First-principles data

DFT-PBEsol gives tetragonal Pb$_{2}$Hg$_{3}$S$_{5}$ (I$\bar{4}$m2) (-2% (001) biaxial strain) a lattice constant a of 4.188 Å, a lattice constant c of 32.40 Å, a density of 6.878 g/cm³, a mean distance to the nearest neighbour of 2.626 Å, a shortest distance from Hg to its first shell of neighbours of 2.550 Å and a longest distance from Hg to its first shell of neighbours of 2.551 Å.
GFN1-xTB (tight binding) predicts that monoclinic Ga$_{2}$AlPAs$_{2}$ (C2) has a bulk modulus of 61 GPa.
DFT (r2SCAN) predicts that monoclinic LaScSi$_{2}$O$_{7}$ (C2) (+0.8% (010) biaxial strain) has a volume of 12.9 Å³/atom.
SevenNet-l3i5+D3(BJ) (machine-learned potential) gives rhombohedral Bi$_{2}$Sb$_{2}$Se$_{3}$Te$_{3}$ (R3m) (under uniaxial strain of -2% in the [1$\bar{1}$00] direction) a volume of 29.5 Å³/atom.